Calculated properties

single Pb atom adsorbed on Rh(110) | RPBE (remark: the same calculation in r2SCAN+rVV10 missed its lab check on metal adatoms) | adatom adsorption energy E_ads (gas-phase atom as zero, negative if bound) -4.175 eV